Computed values

Crystal & Space group & System & Functional & Remark & Result \\
\hline
alpha-Ge & - & $\mathrm{Hf_{Ge}}$, neutral, Hf relaxed off-center, resembling a vacancy-interstitial pair & PBEsol (partly with r²SCAN force constants) + T-matrix and Boltzmann transport & the same calculation in r2SCAN missed its lab check; rough, as its electronic state depends on the k-points; the host's gap nearly or wholly closes in this functional; rough, as an atom is too loosely held to be harmonic; sensitive to a small gap between the defect's levels & 300 K lattice thermal conductivity at a defect density of 1E17 cm-3 48.8 W/m·K; lattice thermal conductivity at room temperature for a defect concentration of 1 × 10¹⁸ cm⁻³ 43.9 W/m·K; phonon contribution to the thermal conductivity at room temperature with 1 × 10¹⁹ defects per cm³ 29.4 W/m·K; k$_{ph}$ (300 K, defect conc. 1e20 cm⁻³) 10.3 W/m·K \\
elementary step CCN* → CN* + C* on TaSi$_{2}$(10-12) with Si termination & - & - & optB88-vdW//rev-vdW-DF2 & not checked against measurements; the surface itself rearranges & energy change of the surface reaction, each species adsorbed on its own 0.61 eV \\
zinc-blende GaAs & - & $\mathrm{Au_{Ga}}$, -2 charge state, 1 × 10²⁰ defects per cm³, excluding phonon scattering by free carriers & r²SCAN + T-matrix and Boltzmann transport & this method missed its lab check on dopants that give free carriers; the defect's scattering is probably a little low & lattice contribution to thermal conductivity at room temperature including boundary scattering with L$_{b}$ = 20 nm 5.42 W/m·K; lattice contribution to thermal conductivity at room temperature including boundary scattering with L$_{b}$ = 100 nm 10.2 W/m·K; lattice contribution to thermal conductivity at room temperature including boundary scattering with L$_{b}$ = 1000 nm 15.7 W/m·K \\
neutral He atom interacting with a neutral La atom in vacuum & - & lowest state found, a positive value means La is the positive end of the dipole & scalar-relativistic r²SCAN & - & dipole moment function μ(R) at R = 1.4 Å 1.24 D; dipole moment function μ(R) at R = 1.5 Å 0.93 D; dipole moment function μ(R) at R = 1.6 Å 0.65 D; dipole moment function μ(R) at R = 1.8 Å 0.13 D; dipole moment function μ(R) at R = 2 Å -0.26 D; dipole moment function μ(R) at R = 2.2 Å -0.52 D \\
gas-phase reaction HfCpCl3 + HOSiH2OSiH2OH → Hf(OSiH2OSiH2OH)CpCl2 + HCl & - & second reactant: a molecular model of a pair of neighbouring silanols; surface modeled: silica & ωB97X-D3(BJ) & - & length of the newly formed Hf–O bond in the first product 1.93 Å; Mayer bond order of the first product's new hafnium–oxygen bond 1.03; length of the newly formed H–O bond in the first product 0.97 Å; Mayer bond order of the first product's new hydrogen–oxygen bond 0.90; first product's Hirshfeld charge on hafnium 0.64 e; d(H–Cl) of the new bond in the second product 1.28 Å \\
zinc-blende BN & - & $\mathrm{Mo_{B}}$ & r²SCAN & the spin is unsure & on-site magnetic moment of Mo in the 0 charge state, integrated over the PAW sphere 0.85 Bohr magnetons \\
tetragonal (P42/nmc) ZrO2 with Si on 3.12% of the cation sites and uncompensated vacancies on 3.12% of the O sites & - & stress-free, one quasi-random Zr31SiO62 cell & HSE06 on r²SCAN+rVV10 geometries & not checked against measurements & highest occupied level relative to that of the polar Pca2_1 phase, aligned at the anions -0.25 eV; CBM position referenced to the CBM of the polar Pca21 phase, using anion alignment -0.03 eV \\
α-Al2O3 & R-3c & Bi on Al's site, neutral, 1e20 defects/cm³, averaged over directions & HSE06 (partly with r²SCAN force constants) + T-matrix and Boltzmann transport & the same calculation in r2SCAN missed its lab check; may not be converged in the phonon mesh & reduction in lattice thermal conductivity at room temperature 37 %; defect contribution to the thermal resistivity at room temperature 16 m K/kW \\
amorphous In-Ga-Zn oxide (In:Ga:Zn = 2:1:1) & - & O atom (bonded to 1 In, 1 Ga and 1 Zn; to 1 In, 2 Ga and 1 Zn without the defect; 1.59 Å from the defect) at interstitial H (charge +1; as a hydroxyl; nearest metals Ga at 2.5 Å, Zn at 2.6 Å, In at 2.7 Å, Zn at 2.8 Å and In at 3.0 Å) & r²SCAN & such values missed their lab check; a learned potential made the glass; includes a lasting rearrangement of the glass & ¹⁷O quadrupolar coupling constant C_Q -3.07 MHz; asymmetry parameter η of the electric field gradient tensor 0.61 \\
(101) surface of α-cristobalite SiO$_{2}$ with 4.9 Si–H bonds per nm² & - & reaction MoOCl4 → MoOCl4* (with its Mo=O added across a bond of the surface's Si, which opens), surface cell area 1.63 nm², p = 10 Pa & transition-state theory on HSE06-D3(BJ)//r²SCAN+rVV10 & r2SCAN+rVV10 missed its lab check on sticking probabilities; the product can fall back, so it assumes a further step that takes 1 s; with estimated vibrations & base-10 logarithm of the per-site net rate in s⁻¹ at 150 °C, assuming no competing reactions -20.8; base-10 logarithm of the per-site net rate in s⁻¹ at 250 °C, assuming no competing reactions -19.4; base-10 logarithm of the per-site net rate in s⁻¹ at 350 °C, assuming no competing reactions -18.5; base-10 logarithm of the per-site net rate in s⁻¹ at 450 °C, assuming no competing reactions -17.8 \\
gaseous ZrCl3(OSiH3) & - & name: trichloro(siloxo)zirconium & ωB97M-V without VV10//ωB97X-D3(BJ) & not checked against measurements & average static electronic dipole polarizability 16.7 Å³ \\
amorphous In-Zn-O with In:Zn = 1:5 & - & In atom (neighbours O at 2.07, 2.07, 2.09, 2.12 and 2.50 Å; nearest metal Zn at 3.13 Å; 3.57 Å from the defect) at interstitial H (charge 0; as H on metal; nearest metals Zn at 1.7 Å, Zn at 1.7 Å, Zn at 2.6 Å, Zn at 2.8 Å and Zn at 2.9 Å) & LAK on r²SCAN geometries & a learned potential made the glass; the isotropic part lacks core polarization; this form is never the stable one in HSE06 & isotropic hyperfine interaction with the indium-115 nucleus -36.2 MHz; ¹¹⁵In hyperfine coupling tensor principal component (smallest in magnitude) -35.5 MHz; ¹¹⁵In A-tensor principal value (middle by absolute value) -36.1 MHz; ¹¹⁵In A-tensor principal value (largest by absolute value) -37.0 MHz \\
decomposition of chemisorbed or physisorbed AlF$_{2}$I to surface-bound AlFI and F on Al/Co-terminated CoAl(110) & - & - & harmonic transition-state theory on optB88-vdW//rev-vdW-DF2 & the same calculation in rev-vdW-DF2 missed its lab check on barriers; a pose with a barely broken bond is lower & log10 of the forward rate constant in s⁻¹ at 200 °C 6.3; log10 of the forward rate constant in s⁻¹ at 300 °C 7.5; log10 of the forward rate constant in s⁻¹ at 400 °C 8.3 \\
HfSiO$_{4}$ & I4$_{1}$/amd, tetragonal & $\mathrm{Cl_{i}}$ & r²SCAN & the spin is unsure; a lower state may be missing & unpaired-electron count n$_{unp}$ at a net charge of +4 1; unpaired-electron count n$_{unp}$ at a net charge of +3 0.0; unpaired-electron count n$_{unp}$ at a net charge of +1 0.0; unpaired-electron count n$_{unp}$ at a net charge of 0 1; unpaired-electron count n$_{unp}$ at a net charge of -1 0.0 \\
NiAl & Pm-3m, cubic & stretched along [100] with all other stress components relaxed to a constant 4 GPa hydrostatic pressure, stress and strain in excess of their hydrostatic values & r²SCAN & - & ε$_{trans}$ (⊥ load, ⊥ [010]) at ε$_{axial}$ = +1% -0.4 %; ε$_{trans}$ (⊥ load, ⊥ [010]) at ε$_{axial}$ = +2.5% -1.0 %; ε$_{trans}$ (⊥ load, ⊥ [010]) at ε$_{axial}$ = +5% -1.9 %; ε$_{trans}$ (⊥ load, ⊥ [010]) at ε$_{axial}$ = +7.5% -2.9 %; ε$_{trans}$ (⊥ load, ⊥ [010]) at ε$_{axial}$ = +10% -3.8 %; ε$_{trans}$ (⊥ load, ⊥ [010]) at ε$_{axial}$ = +12.5% -4.7 % \\
neutral Ba atom interacting with a neutral La atom in vacuum & - & energetically lowest electronic state obtained & scalar-relativistic r²SCAN & - & relative energy E$_{rel}$ of the second-lowest vs. the lowest electronic configuration found at 1.3 Å 0.61 eV; relative energy E$_{rel}$ of the second-lowest vs. the lowest electronic configuration found at 1.4 Å 0.63 eV; relative energy E$_{rel}$ of the second-lowest vs. the lowest electronic configuration found at 1.5 Å 0.38 eV; relative energy E$_{rel}$ of the second-lowest vs. the lowest electronic configuration found at 1.6 Å 0.20 eV; relative energy E$_{rel}$ of the second-lowest vs. the lowest electronic configuration found at 1.8 Å 0.16 eV; relative energy E$_{rel}$ of the second-lowest vs. the lowest electronic configuration found at 2 Å 0.30 eV \\
InF3(01-12) & - & reaction In(OCH3)2* + F* + Si(CH3)3(OCH3)(g) → In(OCH3)3* + SiF(CH3)3(g) at a top In atom (originally bonded to 6 F), 1.17 nm² cell & RPBE//r²SCAN+rVV10 & not checked against measurements & reaction energy of the ligand's uptake 0.09 eV \\
Al3Ta & I4/mmm & randomly placed Ta atoms on Al sites, D022 structure, 6.2 per 100 lattice sites, or 8% of the Al sites, atoms at rest, averaged over directions & PBEsol + Kubo-Greenwood & not checked against measurements; the true value may be far higher, owing to localization; the host has few or slow carriers, so it may be off severalfold; spin-orbit coupling, which is left out, would probably raise it & residual electrical resistivity 279 micro-ohm cm; specific residual resistivity of the defects ρ$_{0}$/c 45 μΩ cm per % of sites \\
4H-SiC & P63mc & Co on Si's site, on the 2b site with 4 C neighbours at a mean 1.89 Å & HSE & this method missed its lab check on levels & full width at half maximum of the emission band at room temperature for hole capture at charge -2 0.39 eV \\
transition state in the aqueous cleavage of the Si-O bond of Si(CH3)3-OH (a cluster model of a low-k organosilicate) by HF with H3O⁺ & - & 3 further explicit waters, etchant at 1 mol/L, its parts already together, direct path with no adduct; at this point: Si-F forms, Si-O breaks and 3 H transfers & B3LYP-D4/C-PCM & - & distance between the central Si and the leaving O 1.900 Å; modulus of the imaginary frequency ω$_{i}$ 229 cm^-1; Si···F distance for the bond being formed 2.218 Å; angle between the forming bond and the leaving-group bond 177 ° \\
reaction Ru(cyclo[CH2CHCHCHCHCH])(PhEt)* → Ru(PhEt)* + cyclo[CH2CHCHCHCHCH]* on Ru(0001) & - & PhEt: ethylbenzene & r²SCAN+rVV10//rev-vdW-DF2 & the same calculation in rev-vdW-DF2 missed its lab check; the saddle has no imaginary mode on a rigid slab; the barrier may be far too high, as the path may not begin at the reactant's lowest pose; DFT didn't follow the whole path & E$_{a}$ from the adsorbed reactant 1.22 eV \\
O_i in a-InGaZnO$_{4}$ & - & charge 0, as a peroxide ion, with O bonded to Ga at 1.91 Å, In at 2.63 Å, and O bonded to In at 2.17 Å, In at 2.24 Å & r²SCAN & a learned potential made the glass & interatomic distance in the O–O bond 1.484 Å; harmonic wavenumber of the highest localised defect vibration (host immobilised) 862 cm^-1; avg. Bader charge per atom of that O -0.70 e \\
the gas-phase dissociative electron attachment e⁻ + CHClI2 → CHClI + I⁻ & - & - & PBE0-D3(BJ)//ωB97X-D3(BJ) & not checked against measurements & reaction threshold energy from thermochemistry at 0 K -1.14 eV \\
CH2CNC adsorbed on Co(0001) & - & - & RPBE//rev-vdW-DF2 & the same calculation in rev-vdW-DF2 missed its lab check & E$_{form}$ (ref. CH$_{4}$(g), NH$_{3}$(g), H$_{2}$(g)) 6.28 eV \\